DFT results

When a 2H-germanium(101̄0) slab (6.9 Å layer with hydrogen surface passivation) is calculated with DFT-PBEsol, the surface energy relative to the bulk and H2 molecules is 0.324 J/m².
When a 2H-carborundum(112̄0) slab (P6₃mc) (7.7 Å layer with hydrogen surface passivation) is calculated with DFT-PBEsol (remark: doubtful: it includes the strain energy of another functional's geometry), the surface energy relative to the bulk and H2 molecules is -0.004 J/m².
When a zinc-blende Si₀.₅Ge₀.₅(110) slab (F4̄3m) (6.0 Å layer with hydrogen surface passivation) is calculated with DFT-PBE, the surface energy relative to the bulk and H2 molecules is 0.225 J/m².